{"formula": "monoclinic Mo5Ru3Ni2", "sg": "#8", "case": "pressure: 10 GPa", "xc": "HSE12s", "mean atomic volume [Å³ per atom]": 13.2}